{"formula": "Hf2TiSiC4", "sg": "P3m1, trigonal", "xc": "r²SCAN", "formation energy [eV/atom]": -0.30}
{"formula": "Hf2PdSb3", "sg": "P-4m2", "xc": "HSE", "remark": "without LO-TO splitting", "highest zone-center phonon frequency [cm-1]": 174}
{"formula": "half-Heusler LiMgP", "sg": "F-43m, cubic", "xc": "PET-OMAD-S (machine-learned potential)", "volume [Å³/atom]": 17.7}
{"formula": "CoPdAg2In", "sg": "P3m1, trigonal", "case": "+1.6% biaxial strain in the (0001) plane", "xc": "MACE-MPA-0 (machine-learned potential)", "volume [Å³/atom]": 19.0}
{"formula": "Cs5F4I", "sg": "C2/m, monoclinic", "xc": "r2SCAN+D4", "formation energy [eV/atom]": -2.64}
{"formula": "Cs2KRhH6", "sg": "Fm-3m, cubic", "xc": "HSE", "remark": "without LO-TO splitting", "highest zone-center phonon frequency [cm-1]": 1843}
{"formula": "SrTiSi2O7", "sg": "Cmcm, orthorhombic", "xc": "vdW-DF-cx", "calculated band gap [eV]": 3.79}
{"formula": "HfZr2CN2", "sg": "I4mm, tetragonal", "xc": "GGA-PBEsol", "calculated band gap [eV]": 0.00}
{"formula": "Ta2Co", "sg": "I4/mcm, tetragonal", "case": "+1% biaxial strain in the (110) plane", "xc": "r2SCAN+SOC", "remark": "doubtful: the average over energy may be far from the value at the Fermi level itself, and can even change the other way", "density of states within about 0.2 eV of the Fermi level [states/eV per atom]": 0.850}
{"formula": "GeTiO4", "sg": "Cc", "xc": "HSE12", "remark": "without LO-TO splitting", "highest zone-center phonon frequency [cm-1]": 1065}
{"formula": "Co2RuSi2", "sg": "I4/mmm, tetragonal", "case": "+2% biaxial strain in the (001) plane", "xc": "optB88-vdW", "density of states within about 0.2 eV of the Fermi level [states/eV per atom]": 1.209, "spin polarisation near the Fermi level [%]": -23.25, "largest spin moment on one atom [μB]": 0.431}
{"formula": "CuCdScS3", "sg": "Cm, monoclinic", "case": "on the lattice of CuCdGaS3", "xc": "HISS", "calculated smallest direct gap [eV]": 2.990}
{"formula": "PbZn3Se2Te2", "sg": "Pm, monoclinic", "xc": "AM05", "remark": "doubtful", "hole mass (harmonic mean over directions) [m_e]": 0.479}
{"formula": "rock-salt ZrN", "sg": "Fm-3m", "experimental value": "electron–phonon coupling constant 0.67", "xc": "GGA-PBEsol", "electron-phonon coupling constant λ": 0.689, "electrons' mean free path at 300 K [nm]": 6.046}
{"formula": "Ga3SeS2", "sg": "P-1, triclinic", "xc": "DFT-LDA", "remark": "doubtful", "mean electron effective mass [m_e]": 0.15}
{"formula": "In7P2As5", "sg": "R3m", "xc": "HSE", "calculated smallest direct gap [eV]": 0.606}
{"formula": "Ta2Fe3Mn", "sg": "R-3m, rhombohedral", "xc": "AM05", "net magnetic moment [μB/atom]": 0.92}
{"formula": "GaGeSb", "sg": "R-3m, rhombohedral", "xc": "PET-OMAD-S (machine-learned potential)", "remark": "without LO-TO splitting", "highest zone-center phonon frequency [cm-1]": 244}
{"formula": "Ga3BAs4", "sg": "P-4m2, tetragonal", "xc": "HSE", "lowest optical phonon at the zone centre (negative if imaginary) [cm⁻¹]": 70.95}
{"formula": "ordered W0.5Mo0.5Ge2", "sg": "P4/mmm, tetragonal", "xc": "PBEsol+DMFT", "largest lasting moment of a d shell in the paramagnet [μB]": 0.034, "largest instantaneous moment of a d shell [μB]": 1.711, "mass enhancement of the quasiparticles": 1.039}
{"formula": "Hg6SSe4Te", "sg": "P3m1, trigonal", "xc": "PET-MAD-S 1.6 (machine-learned potential)", "shear modulus (Hill average) [GPa]": 13.31, "Young's modulus (Hill average) [GPa]": 36.40, "elastic constant C11 [GPa]": 63.80, "elastic constant C12 [GPa]": 39.13, "elastic constant C13 [GPa]": 31.76, "elastic constant C33 [GPa]": 78.95}
{"formula": "Ta3B2", "sg": "P4/mbm, tetragonal", "xc": "AM05", "density of states within about 0.2 eV of the Fermi level [states/eV per atom]": 0.262}
{"formula": "Sr5CaAg4Zn2", "sg": "C2/m, monoclinic", "case": "at 4 GPa", "xc": "r²SCAN", "lowest optical phonon at the zone centre (negative if imaginary) [cm⁻¹]": 33.76}
{"formula": "Zr4Ag4AlGa3", "sg": "Imm2, orthorhombic", "xc": "SevenNet-l3i5 (machine-learned potential)", "shear modulus (Hill average) [GPa]": 36.19, "Young's modulus (Hill average) [GPa]": 97.64, "highest zone-centre vibration of the computed cell [cm⁻¹]": 280.8, "Poisson's ratio (Hill average)": 0.349, "longitudinal speed of sound in a polycrystal [km/s]": 4.518, "transverse speed of sound in a polycrystal [km/s]": 2.175}
{"formula": "WRh2", "sg": "Immm, orthorhombic", "xc": "GGA-PBEsol", "volume [Å³/atom]": 14.1}
{"formula": "TaNbCo2Ge2", "sg": "P-4m2, tetragonal", "xc": "OFR2", "volume [Å³/atom]": 15.0}
{"formula": "stannite-type Cu2HgGeS4", "xc": "vdW-DF-C09", "remark": "without LO-TO splitting", "highest zone-center phonon frequency [cm-1]": 368}
{"formula": "Al", "sg": "Cmcm", "experimental value": "Al (fcc, Fm-3m): density 2.7 g/cm³", "xc": "r²SCAN", "density [g/cm³]": 2.599, "mean distance to the nearest neighbour [Å]": 2.752, "lattice constant a [Å]": 2.776, "lattice constant b [Å]": 8.613, "lattice constant c [Å]": 2.884, "mean distance from the Al site to its 8 nearest neighbours [Å]": 2.784}
{"formula": "RbB3S5", "sg": "P1, triclinic", "xc": "r²SCAN", "lowest optical phonon at the zone centre (negative if imaginary) [cm⁻¹]": 60.42, "mean electronic relative permittivity": 3.899, "long-wavelength refractive index (mean over directions)": 1.975}
{"formula": "Cs4I3F", "sg": "Pm-3m, cubic", "xc": "PET-OMAD-S (machine-learned potential)", "shear modulus (Hill average) [GPa]": 5.16, "Young's modulus (Hill average) [GPa]": 13.41, "highest zone-centre vibration of the computed cell [cm⁻¹]": 79.87, "Poisson's ratio (Hill average)": 0.299, "longitudinal speed of sound in a polycrystal [km/s]": 2.179, "transverse speed of sound in a polycrystal [km/s]": 1.166}
{"formula": "NaGeH3", "sg": "R3m", "xc": "DFT-LDA", "formation energy [eV/atom]": -0.13}
{"formula": "KAlS2", "sg": "C2/c, monoclinic", "xc": "GGA-PBEsol", "bulk modulus [GPa]": 18}